Computed values

HfCrIr6 (P4/mmm) by MACE-MPA-0 (machine-learned potential) (remark: without LO-TO splitting) -> top optical phonon 191 cm⁻¹
Sn3Ge3S2Te4 (Pm) by MACE-MPA-0 (machine-learned potential) (remark: without LO-TO splitting) -> top optical phonon 207 cm⁻¹